Simulation summary

formula, space group, system, functional, remark, γ_surf [J m-2]
monoclinic Cu2CdSiSe3Te(010) surface, Cm, 12.3 Å thick film, rev-vdW-DF2, doubtful: it includes the strain energy of another functional's geometry, 0.56
monoclinic CuIn2Sn2(010) surface, C2/c, 11.5 Å thick film, r2SCAN, doubtful: it includes the strain energy of another functional's geometry, 0.37
Pt3Si, Pnma, "(001) surface, 8.3 Å film", PBEsol, -, 2.00
AlB2-type ScZn2(11-20) surface, -, 8.6 Å thick film, PBEsol, -, 1.68
ZnIr2Sn2, P-3m1, "(0001) surface, 11.0 Å film", r2SCAN, -, 0.75
orthorhombic ordered Zr0.5Ti0.5AsTe(100) surface, Imm2, 3.6 Å thick film, r2SCAN, doubtful: it includes the strain energy of another functional's geometry, 0.65
tetragonal CaY8(110) surface, I4/mmm, 15.0 Å thick film, r2SCAN, -, 1.08
Sc2RhPd, P4/mmm, "(110) surface, 6.8 Å film", r2SCAN, -, 1.46
tetragonal YPt2GaSi(100) surface, P4/nmm, 6.2 Å thick film, PBEsol, -, 1.51
rhombohedral Ag3Cu2Al3(11-20) surface, R3m, 4.2 Å thick film, PET-MAD-S 1.6 (machine-learned potential), -, 1.19
tetragonal ThP2S6(100) surface, P4_2/m, 13.9 Å thick film, r2SCAN+SOC, -, 0.30
Pt5Cu7, C2/m, "(010) surface, 4.0 Å film", HSE06, doubtful: it includes the strain energy of another functional's geometry, 1.63
tetragonal Ga4NPAs2(100) surface, I-42m, 10.6 Å thick film, PET-OMat-S (machine-learned potential), -, 0.99
tetragonal InGa2As2Sb(100) surface, I-4m2, 4.2 Å thick film, SevenNet-l3i5 (machine-learned potential), -, 0.40
monoclinic Pd4Au3In2(100) surface, C2/m, 8.3 Å thick film, WC, doubtful: it includes the strain energy of another functional's geometry, 1.40
Rb2CuTaSe4, Fddd, "(010) surface, 6.9 Å film", r2SCAN+SOC, doubtful: it includes the strain energy of another functional's geometry, 0.21